r²SCAN+rVV10 run on porous carbon-doped oxide (SiCOH) with a methyl-to-silicon ratio of 2:3 (Si27C18O45H54 supercell), reaction Si-O + HF → Si-F + H-O of one molecule with one Si-O bond, at one 1.62 Å bond picked as typical, with the attacked Si bonded to 3 O and 1 C, and the leaving O to 2 Si at an angle of 139° to the bond, at the transition state (remark: the glass is a bond-switching model; the highest of 2 saddles) finished: attacked-Si Bader charge = 3.14 e, q_Bader(leaving O) = -1.56 e, Bader charge of the fluorine from the molecule = -0.83 e, atoms-in-molecules (AIM) net charge of the transferred hydrogen = 0.69 e
r²SCAN+rVV10 run on a-SiCN:H with 39 at.% H (modeled as Si36N22C28H54), reaction Si-CH3 + NH3 → Si-NH2 + CH4 of one molecule with one Si-CH3 bond, at one 1.87 Å bond picked as typical, with the attacked Si bonded to 2 N and 2 C, and the leaving C to 3 H and 1 Si at angles of 110°, 111° and 113° to the bond, with the molecule beside it, before it reacts (remark: the glass is a bond-switching model) finished: attacked-Si Bader charge = 2.94 e, q_Bader(leaving C) = -0.72 e, Bader charge of the nitrogen from the molecule = -1.18 e, atoms-in-molecules (AIM) net charge of the transferred hydrogen = 0.39 e